Computed values

PTaF8 (Cmmm) was studied in GGA-PBE (remark: doubtful), where its average electron effective mass equals 6.95 mₑ.
Ge2BiGaTe5 (R3m) was studied in rev-vdW-DF2, where its ΔEf equals -0.14 eV/atom.
Within HSE06@PBE, ordered Sn0.5Ge0.5Se0.5Te0.5 (R3m, #160) (+2% strain applied along the [0001] axis) is found to have a calculated min. direct gap of 0.710 eV.
Within PBE+SOC, CdHgSeTe (P3m1) (-3% biaxial strain in the (0001) plane) is found to have an E_strain of 13.38 meV per atom and an average in-plane stress (tensile positive) of -2.188 GPa.